cotunnite-type PbBr2 (Pnma), (001) surface, ending in Br over Pb, from the bulk band edges by hybrid DFT (HSE06) => E_vac − E_CBM 2.95 eV
ZnMoTeO6 (P21212), Al on Zn's site by r²SCAN+rVV10 with HSE06 band edges (remark: further charges may be stable) => no. of unpaired e⁻ (charge +1) 0.00, no. of unpaired e⁻ (charge 0) 1
Sr₃AlP₃ (Cmce, orthorhombic), Fe substitutional on Al (FeAl) by r²SCAN+rVV10 with HSE06 band edges => no. of unpaired e⁻ (charge +2) 3, no. of unpaired e⁻ (charge +1) 4, no. of unpaired e⁻ (charge 0) 5, no. of unpaired e⁻ (charge -1) 4
4H-SiC, Ga substitutional on Si paired with an O substitutional on C (GaSi–OC) by hybrid DFT (HSE06) (remark: shallow levels aren't counted) => maximum stable defect charge q 1 e, most negative thermodynamically stable charge state -1 e
ZnTiₓGe₁₋ₓO₃ (x = 0.875) (R3̄, rhombohedral), random solid solution by DFT (r2SCAN) => ΔHf -2.54 eV atom⁻¹
C₂₈H₂₈Cu₂I₂N₆S₂ (P1̄, triclinic), (001) facet, terminated by 2 H (out of CH₂), with half a layer of H, N, C, C, C, S (out of HS) and CH beneath, from the bulk band edges by hybrid DFT (HSE06) => ionization energy 5.01 eV
Mg4P6N12S (I-43m), interstitial Mg by r²SCAN with HSE06 band edges (remark: further charges may be stable) => no. of unpaired e⁻ (charge +2) 0.00, no. of unpaired e⁻ (charge +1) 1, no. of unpaired e⁻ (charge 0) 0.00
GaₓFe₁₋ₓN (x = 0.5) (F4̄3m, cubic), random solid solution by DFT (r2SCAN) => ⟨dNN(Ga–N)⟩ 1.94 Å, ⟨dNN(Fe–N)⟩ 1.95 Å